First-principles data

1. RbScTe₂ (R-3m): r2SCAN formation energy -1.48 eV/atom
2. WRh₂Al₃ (P4/mmm): PBEsol volume 13.8 Å³/atom